Computed values

Within GGA-PBEsol, the ledge along [010] on the (100) surface terminated by the Al layer of AlRu (No. 221) (unreconstructed, one layer high, from the vicinal (401) surface with terraces 11.9 Å wide, lowest-energy edge termination in PBEsol at midway chemical potentials, whose least coordinated atom is Al with 6 neighbours, with 0.5 more Al atoms per period than the crystal and its terraces would have, for the Al atom with 6 neighbours within 3.09 Å) is found to have a displacement u_⊥ from the bulk lattice site (normal to the vicinal plane, positive outwards) of -0.14 Å and an average bond length change relative to bulk of -2.0 %.